| Compound | Symmetry | Case | Method | Remark | Result |
|---|---|---|---|---|---|
| Nb | Im-3m, #229 | suspended (111)-oriented film, 0.48 nm in thickness,, d = 5 ML, current parallel to [10-1], T = 300 K | PBEsol + non-self-consistent spin-orbit coupling on rescaled r2SCAN geometries | not checked against measurements | width-normalized ballistic conductance 4.06 G₀/nm; Sharvin conductance per unit area 0.664 ×10¹⁵ S/m²; ratio of ballistic conductance per cross-sectional area to that of the bulk 0.347; electrical conductivity normalized to the bulk value for the same constant relaxation time 0.196 |
| incoming H atom adsorbed on Rh(111) with 7.9 NH per nm² already on the surface | - | periodic surface cell of 1.01 square nanometres | optB88-vdW//rev-vdW-DF2 | the same calculation in rev-vdW-DF2 missed its lab check on clean surfaces | formation energy relative to H2(g) 0.01 eV; E_ads − E_ads(clean surface), positive if weaker 0.47 eV |
| clean Mo(110) surface | - | C atom (bonded to H and 2 C, and to Mo of the surface) of intact adsorbed (benzene)(1,3-cyclohexadiene)ruthenium, surface coverage 0.89 nm⁻² | RPBE ΔSCF on r2SCAN+rVV10 geometries | its lab check passed, but had no case like this; partly dissociated, with a bond stretched by over 18% | C 1s binding energy (referenced to the Fermi level, calibrated to one measured line) 283.66 eV |
| interstitial H near the a-HfO2/a-InGaZn4O7 interface | - | 6.4 Å from interface 2 in a-InGaZn4O7, bonded to 1 O for q = +1 and to 1 Ga for q = -1 | HSE06 hybrid DFT | one site in one model; a metastable level; the glass itself may hold the carrier; this method missed its lab check | E(0/-1) − EV, with EV of amorphous InGaZn4O7 1.62 eV; (0/-1) charge transition level below the CBM of amorphous InGaZn4O7 0.85 eV; E(0/-1) − EV, with EV of amorphous HfO2 1.66 eV; (0/-1) charge transition level below the CBM of amorphous HfO2 3.90 eV |
| (11-20) 4H-SiC with a nitrided SiO2 dielectric | - | mean line of the regular O atoms inside the amorphous SiO2 in a stack | r2SCAN ΔSCF on HSE06 geometries | one small model of the interface | EB(O 1s) relative to E_VBM(4H-SiC), calibrated to one measured peak 531.55 eV |
| MgAl2O4 spinel | Fd-3m | interstitial Cl, in the growth that favours it most, with chemical potentials relative to the elements of -1.2 eV for Cl | r2SCAN with HSE06 band edges | a lower state may be missing; not converged with the cell's size; the guest may have taken a host atom's site; not checked against measurements | formation energy at the VBM for charge state 0 7.52 eV; formation energy at the VBM for charge state -1 11.32 eV; defect formation energy E^f for a mid-gap Fermi level 7.52 eV |
| OH-terminated amorphous SiO2 (4.1 OH nm⁻²) | - | reaction O-H* + MoOCl4 → O-MoOCl3* + HCl, 1.45 nm² supercell, gas pressure 10 Pa | transition-state theory on ωB97M-V//r2SCAN+rVV10 | not checked against measurements; one patch of a glass that a learned potential made; the slab has a lower form | Arrhenius activation energy for desorption of the gaseous product at 250 °C 0.31 eV; log10[k_des(product) (s⁻¹)] at 250 °C 12.8 |
| extra Zn atom in phosphosilicate glass with one P to eight Si | - | q = 0, average of the lowest-energy sites of the cells | r2SCAN meta-GGA | this method missed its lab check; the glass is a bond-switching model | dNN of Zn 2.31 Å |
| CCCCC(ads) → CCC(ads) + C2(ads) on IrSi(011) with Si termination, axes b < a < c | - | - | rev-vdW-DF2 | - | r‡(C–C), breaking bond 2.07 Å; magnitude of the imaginary frequency at the transition state in the rigid-slab approximation 425 cm-1; transition-state net Bader charge of the adsorbate -2.56 e; ZPE difference between transition state and initial state -0.06 eV |
| TaN | P-6m2, #187 | vacancy-mediated Ag diffusion, substitutional on the N site, paired with a N vacancy, chemical potentials limited by the elemental phases or spontaneous vacancy formation, competing compounds neglected | optB86b-vdW on r2SCAN geometries | the same calculation in r2SCAN missed its lab check; may not be converged with the cell's size; an upper bound; diffusion in real samples may be far faster | activation energy of diffusion with equilibrium vacancies, Ta-rich 4.94 eV; activation energy of diffusion with equilibrium vacancies, N-rich 7.61 eV |
| gas-phase dissociative electron attachment e⁻ + HMe-amd → CH3NHCNCH3 + CH3⁻ | - | parent molecule: N,N'-dimethylacetamidine | B2GP-PLYP-D3(BJ)//ωB97X-D3(BJ) | not checked against measurements | thermodynamic threshold energy at 0 K 3.72 eV |
| single V atom on freestanding pristine monolayer 1H-MoS2 | - | as adsorbed, periodic sheet model with 81 atoms | HSE06+rVV10 on r2SCAN+rVV10 geometries | - | absolute HOMO level on the vacuum scale, atom side -4.73 eV; absolute LUMO level on the vacuum scale, atom side -3.88 eV |